Calculated properties

According to HSE06, the (110) surface of ScZrRuCo in F-43m (8.9 Å film) (remark: doubtful: it includes the strain energy of another functional's geometry) has an E_surf of 2.26 J/m^2.

At the r2SCAN level, a (110) film of Fe4CoAl (about 8 Å thick, with In for the outermost Al) shows a magnetic moment per atom of 2.07 μB/atom.

At the r²SCAN+SOC level, a (100) slab of AuTlS2 in P4/mbm, #127 (14.8 Å film) shows an IP of 5.28 eV.

According to SOGGA, a (101) slab of Zr5Mo in P4/mmm, #123 (6.4 Å film) (remark: doubtful: it includes the strain energy of another functional's geometry) has an E_surf of 2.03 J/m^2.

According to r2SCAN, the (001) surface of Ta5WMo6 in Immm (6.8 Å film) has an E_surf of 3.08 J/m^2.

At the rVV10 level, InS2 in C2/m, #12 shows a bulk modulus B of 38 GPa.

According to PBEsol, RbSiH3 in P21/m has an effective mass of electrons of 0.86 m₀.

According to PBEsol, YLu3Cu4C4 in I-42m, #121 has a mean atomic volume of 14.8 A^3/atom.

At the HSE06 level, Hf2ZrN2 in R3m shows an average DOS within approximately ±0.4 eV of the Fermi level of 0.440 states/eV per atom.

At the MS1 level, Al-site Rh (site 2 of 2) in D022 vanadium trialuminide (1 in 27) shows an average DOS within approximately ±0.4 eV of the Fermi level of 0.472 states/eV per atom.

According to PET-OMAD-S (machine-learned potential), the (100) surface of CaHOF in Pmn21 (10.6 Å film) has an E_surf of 0.79 J/m^2.

At the r²SCAN+SOC level, a neutral Rh vacancy (13-fold site) in Rh3Al in P4/mbm (32-atom cell) shows an average DOS within approximately ±0.4 eV of the Fermi level of 0.848 states/eV per atom.

At the r2SCAN level, Sc10BC in C2/m (remark: doubtful: it includes the strain energy of another functional's geometry) shows a mixing energy relative to Sc5C and Sc5B in the R-3m structure of 4.047 meV per atom.

According to r²SCAN+D3(BJ)-ATM+SOC, LiSbF6 in R-3 has a mean atomic volume of 12.3 A^3/atom.

According to PBEsol, a neutral Zn monovacancy (site 7 of 7) in ordered Cd0.125Zn0.875S0.75Se0.25 in P1, #1 (32-atom cell, from the pure elements) has an energy of formation of 3.83 eV.

According to PBEsol, Te-site As in ordered GeSe0.5Te0.5 in R3m, #160 (1 in 7) has a substitution energy of 0.61 eV.

At the r²SCAN+D3(BJ)-ATM level, the (100) surface of Cs3AuGe4 in Pmmn (10.7 Å film) shows an IP of 2.55 eV.

According to HSE03, Fe3PdPtNi2 in P-1, #2 (remark: doubtful: the cells may be in different spin or electronic states, so their differences needn't come from the stated change) has a magnetic moment per atom of 1.67 μB/atom.

According to HISS, a neutral Ba monovacancy in Ba2Sr7 in P-3m1, #164 (36-atom cell) has an average DOS within approximately ±0.4 eV of the Fermi level of 1.291 states/eV per atom.

According to HSE06, a (10-10) slab of MgFe2 in P6_3/mmc, #194 (4.1 Å film) has an average DOS within approximately ±0.2 eV of the Fermi level of 0.255 states/eV per atom, a spin polarization near the Fermi level of -3.84 % and a largest on-site spin moment of 3.179 μB.

According to r2SCAN, a neutral Si self-interstitial in IrPtSi in F-43m, #216 (48-atom cell) has an average DOS within approximately ±0.4 eV of the Fermi level of 0.229 states/eV per atom.

At the PBEsol level, Se substituting for Te (next to 2 Hg and 2 Mg) in MgHg2Te3 in Cm (1 in 18) shows a substitution energy of -0.39 eV.

According to optB88-vdW, vanadium-site Cr in Ba2VS4 in P2_1/m, #11 (1 in 4) has an average DOS within approximately ±0.4 eV of the Fermi level of 0.357 states/eV per atom, a spin polarization near the Fermi level of 95.09 %, a total spin moment per cell of 4.999 μB and a largest on-site spin moment of 2.003 μB.

According to vdW-DF3-opt1, the (100) surface of MgZn2Se3 in I-4m2 (8.1 Å film) has an IP of 6.03 eV.